HSE06 gives Mg2BaSb2 in P-3m1, No. 164 a net spin moment of 0.00 Bohr magnetons per atom.
r2SCAN gives enargite Cu3AsS4 a net spin moment of 0.00 Bohr magnetons per atom.